At the MACE-MPA-0 (machine-learned potential) level, a neutral Ti vacancy defect in Sr$_{3}$ZrTi$_{2}$O$_{9}$ (space group P$\bar{3}$m1, trigonal) (30-atom cell, μ$_{i}$ = μ$_{i}$(pure element)) shows a formation energy of 14.45 eV.